When a neutral platinum-on-hafnium antisite defect in B33 HfPt [Cmcm] (periodic cell with 24 atoms) is calculated with r2SCAN, the density of states N(E) averaged over approximately E_F ± 0.4 eV is 0.494 states/eV per atom.
When substitutional germanium on the silicon site (6-fold site) in Ni₃Si₄ [R-3m] (1 out of 16) is calculated with PBEsol, the density of states N(E) averaged over approximately E_F ± 0.4 eV is 0.316 states/eV per atom.
When Ta₄MoSSe₉ [Cm] is calculated with HSE06+D3(BJ), the density of states N(E) averaged over approximately E_F ± 0.4 eV is 0.435 states/eV per atom.
We ran r2SCAN on a neutral native aluminum interstitial in Ba₃AlSn₂O₉ [P-3m1] (periodic cell with 30 atoms) and found that its density of states N(E) averaged over approximately E_F ± 0.4 eV is 0.048 states/eV per atom.
When substitutional scandium on the copper site in infinite-layer CaCuO₂ (1 out of 8) is calculated with vdW-DF-C09, the density of states N(E) averaged over approximately E_F ± 0.4 eV is 0.153 states/eV per atom.
When Zn substituting for Pt in Hf4PtPd [P4/mmm] (1 in 4) is calculated with r2SCAN, the density of states N(E) averaged over approximately E_F ± 0.4 eV is 0.604 states/eV per atom.
We ran PBEsol on Sn substituting for Cu in CuO [P42/mmc] (1 in 16) and found that its density of states N(E) averaged over approximately E_F ± 0.4 eV is 0.575 states/eV per atom.
We ran HSE06 on a neutral copper monovacancy (next to 3 Ca and 6 In) in CaCuIn [P31m] (periodic cell with 27 atoms) and found that its density of states N(E) averaged over approximately E_F ± 0.4 eV is 0.448 states/eV per atom.
When Ti₄Nb₄Rh [I4/mmm] is calculated with HSE12s, the density of states N(E) averaged over approximately E_F ± 0.4 eV is 1.116 states/eV per atom.
We ran HISS on W substituting for Ta in TiTa2B4 [Immm] (1 in 10) and found that its density of states N(E) averaged over approximately E_F ± 0.4 eV is 0.166 states/eV per atom.
When a neutral native nitrogen interstitial in Ca₃NTe [Pm-3m] (periodic cell with 40 atoms) is calculated with AM05, the density of states N(E) averaged over approximately E_F ± 0.4 eV is 0.373 states/eV per atom.
When a neutral Rh-on-Si antisite in Sr2RuRhSi2 [P-4m2] (24-atom cell) is calculated with HSE06, the density of states N(E) averaged over approximately E_F ± 0.4 eV is 0.369 states/eV per atom.
When NiSe (nickel selenide) [P-3m1] is calculated with MS1, the density of states N(E) averaged over approximately E_F ± 0.4 eV is 0.805 states/eV per atom.
We ran PBEsol on CaAg2Al2 [P4/nmm] and found that its density of states N(E) averaged over approximately E_F ± 0.4 eV is 0.492 states/eV per atom.
When a neutral Y-on-Sn antisite in Y4SnPTe2 [P2/m] (32-atom cell) is calculated with r2SCAN, the density of states N(E) averaged over approximately E_F ± 0.4 eV is 0.406 states/eV per atom.
When a neutral La vacancy in La2MnZnN [P4/mmm] (30-atom cell) is calculated with HSE06, the density of states N(E) averaged over approximately E_F ± 0.4 eV is 0.481 states/eV per atom, the net spin magnetisation per cell is 0.000 Bohr magnetons and the maximum atom-resolved spin moment is 3.489 Bohr magnetons.
We ran PBEsol on substitutional cobalt on the rhodium site in RhIn₂ [P4/mmm] (1 out of 8) and found that its density of states N(E) averaged over approximately E_F ± 0.4 eV is 0.510 states/eV per atom.
We ran BEEF-vdW on Cs₂RhBr₅ [P4/mmm] and found that its density of states N(E) averaged over approximately E_F ± 0.4 eV is 0.963 states/eV per atom.
When substitutional indium on the gold site (8-fold site) in MgAu₆ [P4/mmm] (1 out of 24) is calculated with r2SCAN, the density of states N(E) averaged over approximately E_F ± 0.4 eV is 0.282 states/eV per atom.
When substitutional cadmium on the aluminum site in V₆AlSn [Pm-3] (1 out of 4) is calculated with rMS-RPBEl, the density of states N(E) averaged over approximately E_F ± 0.4 eV is 1.306 states/eV per atom.
We ran PBEsol on substitutional lanthanum on the strontium site in Sr₂PdAg [P4/mmm] (1 out of 16) and found that its density of states N(E) averaged over approximately E_F ± 0.4 eV is 0.516 states/eV per atom.
When a neutral aluminum monovacancy in Mg₃Pt₃Al₂ [P6₃/mcm] (periodic cell with 32 atoms) is calculated with BEEF-vdW, the density of states N(E) averaged over approximately E_F ± 0.4 eV is 0.404 states/eV per atom.
When HfPdSb [P-62m] is calculated with HSE06, the density of states N(E) averaged over approximately E_F ± 0.4 eV is 0.514 states/eV per atom.
When substitutional hafnium on the titanium site in TiNi₂Sn [Fm-3m] (1 out of 8) is calculated with optPBE-vdW, the density of states N(E) averaged over approximately E_F ± 0.4 eV is 0.676 states/eV per atom.
We ran optPBE-vdW on substitutional arsenic on the sulfur site (next to 1 Hf and 2 Ta) in HfTa₂Pt₂S₁₀ [P-1] (1 out of 20) and found that its density of states N(E) averaged over approximately E_F ± 0.4 eV is 0.293 states/eV per atom.
We ran HSE06 on a neutral copper monovacancy in Nb₂Cu₃Al [P6₃/mmc] (periodic cell with 36 atoms) and found that its density of states N(E) averaged over approximately E_F ± 0.4 eV is 0.537 states/eV per atom, its spin polarization around the Fermi energy is -40.01 %, its net spin magnetisation per cell is 11.51 Bohr magnetons and its maximum atom-resolved spin moment is 0.857 Bohr magnetons.
When substitutional platinum on the tin site in CoSn₂ (cobalt distannide) [I4/mcm] (1 out of 16) is calculated with optB86b-vdW, the density of states N(E) averaged over approximately E_F ± 0.4 eV is 0.688 states/eV per atom.
We ran r2SCAN on a neutral rhodium monovacancy (next to 12 Rh) in RuRh₇ [Fm-3m] (periodic cell with 32 atoms) and found that its density of states N(E) averaged over approximately E_F ± 0.4 eV is 1.299 states/eV per atom.
We ran r²SCAN+SOC on substitutional beryllium on the aluminum site (site 1 of 3) in MoAl₅ [P6₃22] (1 out of 40) and found that its density of states N(E) averaged over approximately E_F ± 0.4 eV is 0.187 states/eV per atom.
When La₈Ir₃Te₄Se [R-3m] is calculated with OFR2, the density of states N(E) averaged over approximately E_F ± 0.4 eV is 0.725 states/eV per atom.
We ran optB86b-vdW on a neutral palladium monovacancy in CaPd₂Ag₄ [I4/mmm] (periodic cell with 28 atoms) and found that its density of states N(E) averaged over approximately E_F ± 0.4 eV is 0.342 states/eV per atom.
We ran HSE06 on a neutral gallium-on-palladium antisite defect in MnPd₂Ga [P4/mmm] (periodic cell with 32 atoms) and found that its density of states N(E) averaged over approximately E_F ± 0.4 eV is 0.328 states/eV per atom, its spin polarization around the Fermi energy is -9.31 %, its net spin magnetisation per cell is 36.23 Bohr magnetons and its maximum atom-resolved spin moment is 4.386 Bohr magnetons.